When a single W adatom on Ta(110) with 0.25 ML Zr substituted into the top layer is calculated with r²SCAN+rVV10 (remark: the slab's magnetism may be an artefact; the added element's arrangement is assumed), the d(ad–Ta), shortest, most stable site is 2.51 angstrom, the h$_{ad}$ at the global-minimum site (zero at the clean surface's outermost atom) is 1.40 angstrom, the Bader charge at the most stable site is -0.80 e and the Hirshfeld spin moment (absolute value) of the adsorbed atom at its global-minimum adsorption site is 0.00 Bohr magnetons.